DFT results

BEEF-vdW gives SrSn5Te6 (space group C2/m) a computed widest gap near the Fermi level of 0.529 eV and a computed gap between filled and empty levels of 0.529 eV.

MS-PBEl predicts that the (100) face of BaPdSi₃ (space group I4mm) (film 4.4 angstroms in thickness) has a work function of 3.28 eV.

HSE12s gives Li3ClI2 (space group Imm2) a computed band gap of 5.17 eV.

HSE06 predicts that the Te(Ti)⁰ defect in Na₂TiTeO₆ (space group R3̄) (40-atom host supercell) has a computed widest gap near the Fermi level of 1.927 eV and a computed gap between filled and empty levels of 1.927 eV.

rev-vdW-DF2 predicts that the (100) surface of HfIr2In (space group I4/mmm) (8.6 Å film) has a density of states within about 0.2 eV of the Fermi level of 0.522 states/eV per atom.

HSE06 gives the (101) surface of Ti4Nb3 (space group I4/mmm) (9.7 Å film) a density of states within about 0.2 eV of the Fermi level of 1.084 states/eV per atom.

EAM (force field) gives Au₄Cu (space group I4/mmm) a shear modulus (Hill average) of 31.96 GPa, a Young's modulus (Hill average) of 89.69 GPa, a Poisson's ratio (Hill average) of 0.403, a longitudinal speed of sound in a polycrystal of 3.333 km/s, a transverse speed of sound in a polycrystal of 1.343 km/s and an elastic Debye temperature of 179.9 K.

PBEsol gives the V(Ca)⁰ defect in CaIr₂Si (space group I4₁/amd) (32-atom supercell, referenced to the pure elements) a defect formation energy of 4.17 eV.

r2SCAN+SOC predicts that the Zr(Y)⁰ defect in Y₄ZrN₅ (space group I4/m) (30-atom supercell, referenced to the pure elements) (remark: doubtful: it includes the strain energy of another functional's geometry) has a defect formation energy of 0.23 eV.

r2SCAN+D3(BJ)-ATM gives a neutral Ir vacancy in IrRh3Cu3 (space group P63/m) (28-atom cell) a density of states within about 0.4 eV of the Fermi level of 1.013 states/eV per atom.

r²SCAN predicts that In₂Ga₇BN₁₀ (space group P1) has a mean electron mass of 0.16 electron masses.

r2SCAN+SOC gives the (110) surface of TlInF3 (space group C2/m) (8.4 Å film) a computed band gap of 3.12 eV.

SevenNet-l3i5 (machine-learned potential) gives the V(Sc)⁰ defect (site 1 of 2) in Sc₃FeC₃ (space group Cmcm) (28-atom supercell, referenced to the pure elements) a defect formation energy of 4.20 eV.

HSE06 predicts that the (010) face of In₂Al₃P₄Sb (space group Cm) (film 8.2 angstroms in thickness) has a computed band gap of 1.88 eV.

HSE12 predicts that the (010) face of HfPd₆Zn₅ (space group Cmmm) (film 6.0 angstroms in thickness) (remark: doubtful: it includes the strain energy of another functional's geometry) has a surface energy of 1.37 J/m².

MACE-MPA-0 (machine-learned potential) predicts that the (100) face of Ti₃Zr₂C₂N₃ (space group C2/m) (film 13.5 angstroms in thickness) has a surface energy of 3.36 J/m².